First-principles data

[r2SCAN+rVV10] TaRu2Cu [I-4m2], lattice parameters set to TaRu2Pt values: net moment = 0.37 μB/atom
[GGA-PBEsol] Na2MoOBr5 [I4mm] (remark: not the ground state): net moment = 0.11 μB/atom